DFT results

Calculations on La4RuIr2 (C2/m) with r2SCAN yield a C46 of -3.5 GPa. Calculations on MnSb2F12 (P-1) with r²SCAN+U+rVV10 yield a C44 of 15.7 GPa, a C55 of 12.9 GPa, a C66 of 15.3 GPa, a C14 of 4.2 GPa, a C15 of 3.6 GPa and a C16 of 0.1 GPa. Calculations on BiAlAu₂ (#166) with r2SCAN yield a C11 of 144 GPa, a C12 of 71.7 GPa, a C13 of 79.2 GPa, a C33 of 102 GPa, a C44 of 33.2 GPa and a C14 of 16.0 GPa. Calculations on Pd₅Mn₃ (#123) with r2SCAN yield a C11 of 231 GPa, a C12 of 76.7 GPa, a C13 of 133 GPa, a C33 of 203 GPa, a C44 of 91.4 GPa and a C66 of 52.0 GPa.